reaction CF3C(O)2CHC(CF3)O* → hfac* + O* on Ru(0001), hfac: hexafluoroacetylacetonate; rev-vdW-DF2; TS C···O distance (bond cleavage) 1.72 angstrom; TS imaginary mode frequency with a frozen slab (absolute value) 283 cm^-1; Q_ads^TS (Bader, net) -1.83 e; change in forward activation energy on including zero-point energy -0.05 eV
the reaction COOH* → CO* + OH* on W(110); rev-vdW-DF2; TS C···O distance (bond cleavage) 1.83 angstrom; TS imaginary mode frequency with a frozen slab (absolute value) 341 cm^-1; Q_ads^TS (Bader, net) -1.11 e; change in forward activation energy on including zero-point energy -0.07 eV
the reaction COOH* → CO* + OH* on Mo(321); rev-vdW-DF2; TS C···O distance (bond cleavage) 1.64 angstrom; TS imaginary mode frequency with a frozen slab (absolute value) 333 cm^-1; Q_ads^TS (Bader, net) -1.19 e; change in forward activation energy on including zero-point energy -0.09 eV
surface reaction CCHCHCO_ads → CCHCHC_ads + O_ads on Rh(111) with 6.0 × 10¹⁴ cm⁻² of preadsorbed O, periodic surface cell of 1.01 square nanometres; rev-vdW-DF2 (remark: the layer rearranges into a higher form than its reference, and a lower one may exist); TS C···O distance (bond cleavage) 1.91 angstrom; TS imaginary mode frequency with a frozen slab (absolute value) 423 cm^-1; Q_ads^TS (Bader, net) -0.97 e; change in forward activation energy on including zero-point energy -0.08 eV
surface reaction COOH_ads → CO_ads + OH_ads at the Ni/Si-terminated (111) surface of NiSi; rev-vdW-DF2; TS C···O distance (bond cleavage) 1.50 angstrom; TS imaginary mode frequency with a frozen slab (absolute value) 75 cm^-1; Q_ads^TS (Bader, net) -0.84 e; change in forward activation energy on including zero-point energy -0.07 eV
the reaction CH2CH(CH2)O* → CH2CHCH2* + O* on Ir(111); rev-vdW-DF2; TS C···O distance (bond cleavage) 1.93 angstrom; TS imaginary mode frequency with a frozen slab (absolute value) 404 cm^-1; Q_ads^TS (Bader, net) -0.66 e; change in forward activation energy on including zero-point energy -0.07 eV
reaction CO* → C* + O* on Mo/Si-terminated tetragonal MoSi2(110); rev-vdW-DF2 (remark: a much lower path may exist); TS C···O distance (bond cleavage) 1.87 angstrom; TS imaginary mode frequency with a frozen slab (absolute value) 371 cm^-1; Q_ads^TS (Bader, net) -2.33 e; change in forward activation energy on including zero-point energy -0.05 eV
dissociation of adsorbed CH₃CO into adsorbed CH₃C and O on Co(0001); rev-vdW-DF2; TS C···O distance (bond cleavage) 1.77 angstrom; TS imaginary mode frequency with a frozen slab (absolute value) 482 cm^-1; Q_ads^TS (Bader, net) -0.94 e; change in forward activation energy on including zero-point energy -0.05 eV
the reaction CF3C(O)2CHC(O)O* → CF3C(O)2CHCO* + O* on Cu(111); rev-vdW-DF2; TS C···O distance (bond cleavage) 2.04 angstrom; TS imaginary mode frequency with a frozen slab (absolute value) 255 cm^-1; Q_ads^TS (Bader, net) -2.07 e; change in forward activation energy on including zero-point energy -0.07 eV